Computed values

Ru substituting for Fe in CuFeI4 [C2] (1 in 6) was studied in r2SCAN+rVV10 (remark: doubtful: a missing or small moment may come from starting with too little spin, or none), where its total magnetization of the cell equals 4 μ_B.

the tetragonal Na2 O4 Rb1 Sb1 (100) surface [I-42m] (14.9 Å film) was studied in r2SCAN meta-GGA, where its ionization energy equals 6.58 eV.

Within BLYP, the (001) surface of OsGa2 [Fddd] (4.3 Å film) is found to have a work function φ of 4.13 eV.

Within HISS, a (001) slab of orthorhombic Ag2SeO4 (silver(I) selenate) [Fddd] (15.7 Å film) is found to have a calculated band gap of 3.40 eV.

Within DFT (PBEsol), the tetragonal Br2 Cl4 Fr2 Po1 (100) surface [I4/mmm] (7.7 Å film) is found to have a surface energy per unit area of 0.08 J/m2.

Substitutional S on the As site (site 4 of 4) in monoclinic ordered AlAs0.75Sb0.25 [Cm] (16.7% S) was studied in DFT-LDA, where its calculated maximum gap around the Fermi energy equals 0.560 eV and its calculated ε(lowest unoccupied) − ε(highest occupied) equals 0.000 eV.

Substitutional Ga on the Al site in tetragonal NiAl (nickel monoaluminide) [I4_1/amd] (1 in 18) was studied in DFT (PBEsol), where its electronic density of states near the Fermi level (within about 0.4 eV) equals 0.279 states/eV per atom.

A neutral Zr vacancy (12-fold site) in Zr6GaBi2 [P-62m] (27-atom cell, from the pure elements) was studied in r2SCAN+SOC (remark: doubtful: it includes the strain energy of another functional's geometry), where its defect formation enthalpy ΔHf equals 2.59 eV.